Simulation summary

trigonal Y2P in P-3m1 by r²SCAN+rVV10 -> E_exf per unit area 118.8 meV/Å^2, E_exf per atom 524 meV/atom, N(E_F) of the monolayer 0.96 per eV per atom, monolayer work function 3.42 eV, monolayer thickness t (top to bottom atomic plane) 3.11 Å
BaSrCu3 in P3m1 by r²SCAN+rVV10 -> E_exf per unit area 49.2 meV/Å^2, E_exf per atom 152 meV/atom, N(E_F) of the monolayer 0.68 per eV per atom, vacuum potential jump across the isolated layer 0.20 eV, M_tot (monolayer) 0.66 μB per formula unit
rhombohedral Bi2TeS2 in R3m by r²SCAN+rVV10 -> E_exf per unit area 19.8 meV/Å^2, E_exf per atom 59 meV/atom, vacuum potential jump across the isolated layer 0.87 eV, monolayer thickness t (top to bottom atomic plane) 6.82 Å
trigonal CuI in P3m1 by r²SCAN+rVV10 -> E_exf per unit area 16.2 meV/Å^2, E_exf per atom 59 meV/atom, monolayer ionization energy 4.92 eV, depth of the monolayer conduction band minimum below the vacuum level 2.34 eV
rhombohedral TaNTe in R-3m by r²SCAN+rVV10 -> E_exf per unit area 21.0 meV/Å^2, E_exf per atom 38 meV/atom, exfoliation energy from a more stable stacking 21.6 meV/Å^2, N(E_F) of the monolayer 0.27 per eV per atom, single-layer band overlap 0.65 eV
monoclinic C14H14CoN8O2 in P21/c by r²SCAN+rVV10 -> E_exf per unit area 20.7 meV/Å^2, E_exf per atom 17 meV/atom, monolayer ionization energy 5.41 eV, depth of the monolayer conduction band minimum below the vacuum level 4.22 eV, monolayer thickness t (top to bottom atomic plane) 10.62 Å
monoclinic Ta2IrS6 in C2/m by r²SCAN+rVV10 -> E_exf per unit area 20.9 meV/Å^2, E_exf per atom 68 meV/atom, N(E_F) of the monolayer 0.14 per eV per atom, monolayer work function 4.83 eV, monolayer thickness t (top to bottom atomic plane) 3.16 Å
Ti2SiAsTe2 in P-4m2 by r²SCAN+rVV10 -> E_exf per unit area 26.4 meV/Å^2, E_exf per atom 57 meV/atom, N(E_F) of the monolayer 0.33 per eV per atom, monolayer work function 4.81 eV, monolayer thickness t (top to bottom atomic plane) 6.59 Å
monoclinic PtNb8S20 in C2/m by r²SCAN+rVV10 -> E_exf per unit area 21.4 meV/Å^2, E_exf per atom 58 meV/atom, N(E_F) of the monolayer 0.21 per eV per atom, monolayer work function 5.58 eV, monolayer thickness t (top to bottom atomic plane) 7.25 Å
tetragonal Ba4Pd in I4/mmm by r²SCAN+rVV10 -> E_exf per unit area 56.5 meV/Å^2, E_exf per atom 459 meV/atom, N(E_F) of the monolayer 1.20 per eV per atom, monolayer work function 2.35 eV, monolayer thickness t (top to bottom atomic plane) 6.32 Å
monoclinic Pb2CdO2I2 in C2/m by r²SCAN+rVV10 -> E_exf per unit area 22.0 meV/Å^2, E_exf per atom 79 meV/atom, monolayer ionization energy 5.89 eV, depth of the monolayer conduction band minimum below the vacuum level 2.93 eV
monoclinic C12H10O12Pb3 in C2/c by r²SCAN+rVV10 -> E_exf per unit area 26.6 meV/Å^2, E_exf per atom 28 meV/atom, monolayer ionization energy 6.18 eV
rhombohedral In2Te3 in R-3m by r²SCAN+rVV10 -> E_exf per unit area 21.1 meV/Å^2, E_exf per atom 67 meV/atom, N(E_F) of the monolayer 0.31 per eV per atom, monolayer work function 5.63 eV, monolayer thickness t (top to bottom atomic plane) 6.99 Å
rhombohedral NiPt3O8 in R-3m by r²SCAN+rVV10 -> E_exf per unit area 25.5 meV/Å^2, E_exf per atom 68 meV/atom, exfoliation energy from a more stable stacking 27.5 meV/Å^2
trigonal Gd2SiI2 in P-3m1 by r²SCAN+rVV10 -> E_exf per unit area 13.7 meV/Å^2, E_exf per atom 43 meV/atom, exfoliation energy from a more stable stacking 14.1 meV/Å^2, monolayer ionization energy 4.86 eV
monoclinic C3H5KN4O3S in P21/c by r²SCAN+rVV10 -> E_exf per unit area 20.6 meV/Å^2, E_exf per atom 24 meV/atom, monolayer ionization energy 6.30 eV, depth of the monolayer conduction band minimum below the vacuum level 1.51 eV, monolayer thickness t (top to bottom atomic plane) 9.45 Å